When a Pca2_1 ZrO<sub>2</sub> (101) slab in vacuum (8 cation layers) (polar axis c, with 1 × (O replaced by NH) on each face per 37 Å² cell) is calculated with one-shot HSE06 on r2SCAN+rVV10 orbitals and geometries (remark: not checked against measurements; it may have no barrier to the lower form; sensitive to the arrangement of H; only metastable), the IE shift vs. bare film (from bulk E<sub>v</sub>, avg. of both faces) is -0.21 eV.
We ran one-shot HSE06 on r2SCAN+rVV10 orbitals and geometries on a Pca2_1 Hf<sub>0.5</sub>Zr<sub>0.5</sub>O<sub>2</sub> (111) slab in vacuum (5 cation layers) (polar axis c, Hf and Zr in alternate planes, with 3 NH3 taken up on each face per 45 Å² cell) (remark: not checked against measurements; sensitive to the arrangement of H) and found that its IE shift vs. bare film (from bulk E<sub>v</sub>, avg. of both faces) is -2.71 eV.